1. baddeleyite (ZrO₂), Sr-Ge pair (Sr_Zr–Ge_Zr), charge -1, spin 1/2, about C1 symmetry, nucleus: Zr with 7 O at 2.07 to 2.21 Å, 2.16 Å from the atom with the most spin: PBEsol on HSE06 geometries (remark: this charge is never the stable one; the isotropic part is numerically unsure by about 3 MHz; the isotropic part lacks core polarization) isotropic ⁹¹Zr hyperfine coupling a 5.61 MHz
2. HfZrO4 (Pc), La on Hf's site next to Y on Hf's site, polar orthorhombic phase, Hf and Zr in alternate (001) planes, charge -1, spin 1/2, about C1 symmetry, nucleus: Zr with 7 O at 2.04 to 2.30 Å, 4.04 Å from the atom with the most spin: HSE06 (remark: this charge is never the stable one; the isotropic part is numerically unsure by about 3 MHz; the isotropic part lacks core polarization) isotropic ⁹¹Zr hyperfine coupling a -15.2 MHz